First-principles data

Formula  Symmetry  System  Theory  Remark  Result
SrIr₂In₂  I4/mmm  Ge_In, 1 of 10 replaced  r²SCAN+SOC  -  density of states within about 0.4 eV of the Fermi level 0.507 states/eV per atom
Mg5Zn3  P63/mcm  -  SCAN+rVV10  -  density of states within about 0.4 eV of the Fermi level 0.342 states/eV per atom
Mg₂Cd₂ZnS₅  Imm2  (100)-oriented surface, 6.0 Å thick film  HSE12s+SOC  -  ionization energy 6.6 eV
Sc₂Pt₂Ga₃Al  Cm  (010)-oriented surface, 4.2 Å thick film  r2SCAN  -  mean distance to the nearest neighbour 2.587 Å; distance between the film's outermost nuclei 2.743 Å; shortest distance between two atoms 2.534 Å
CaSn₂Te₃  P-3m1  (11-20)-oriented surface, 6.7 Å thick film  LDA  -  electron affinity 4.4 eV
Hf₅In  P-62m  (10-10)-oriented surface, 14.1 Å thick film  HSE06  -  calculated band gap 0.0 eV
Nb₃W₄  R-3m  (0001)-oriented surface, 12.9 Å thick film  r2SCAN  -  work function 3.5 eV
ScRuIn  -  (10-10)-oriented film, slab thickness of about 11 Å, indexed in the ordered cell, In atoms nearest the surface replaced with Cd  HSE03  -  density of states within about 0.2 eV of the Fermi level 0.571 states/eV per atom
Mg₂Au₃Ag₄  C2/m  (001)-oriented surface, 8.1 Å thick film  PBEsol  -  work function 4.8 eV
GaAl₅P₅As  P3m1  Si_Al (site 4 of 5), 1 of 20 replaced  BEEF-vdW  doubtful  net spin moment of the cell 0.108 μB; largest spin moment on one atom 0.013 μB
InBN₂  I-42d  P_N, 1 of 16 replaced  M08-SO  -  calculated widest gap near the Fermi level 4.926 eV; calculated gap between filled and empty levels 4.926 eV
MgZnSe₂  I-42d  -  PBEsol  -  formation energy -0.9 eV/atom